formula  system  method  W-Cl distance (bond that the reaction breaks) [Å]  W-Cl Mayer bond order (bond that the reaction breaks)  Al-H distance (bond that the reaction breaks) [Å]  Al-H Mayer bond order (bond that the reaction breaks)  W-H distance (bond that the reaction forms) [Å]  W-H Mayer bond order (bond that the reaction forms)
reaction intermediate of WH(O)2Cl + AlH3 → WH2(O)2 + AlH2Cl (ligand exchange, gas phase)  S = 0, has the new W–H bond and the W–Cl bond to be cleaved, lacks the other reacting bonds  ωB97X-D3(BJ)  2.30  1.04  4.71  0.00  1.70  0.94
the reactant complex of the gas-phase ligand exchange WH2Cl3 + AlH3 → WH3Cl2 + AlH2Cl  doublet  ωB97X-D3(BJ)  2.28  1.15  1.73  0.42  1.85  0.49